{"formula": "InAlP2", "sg": "P-4m2", "case": "interstitial Ti, in the growth that favours it most, with chemical potentials relative to the elements of -1.89 eV for Ti", "xc": "r2SCAN with HSE06 band edges", "remark": "a lower state may be missing; the defect may not keep this charge in a larger cell; not checked against measurements", "formation energy in the -2 charge state with the Fermi level at the valence band maximum [eV]": 9.27}
{"formula": "ordered Sc0.125Al0.875N", "sg": "Cm, No. 8", "case": "Cd_Sc, ordered alloy, at the chemical-potential limit that minimizes the defect formation energy, μ_Cd = 0 eV and μ_Sc = -3.33 eV referenced to the elements", "xc": "r2SCAN with HSE06 band edges + a polaron self-interaction correction", "remark": "the host itself is unstable; the chemical potentials are unsure; not checked against measurements", "formation energy in the 0 charge state with the Fermi level at the valence band maximum [eV]": 3.00}